DFT results

## Hf6Co4Cu5Au in Amm2, -2.4% uniaxial strain along [001]
AM05 results
near-Fermi-level density of states (DOS, window half-width ≈ 0.4 eV): 0.736 states/eV per atom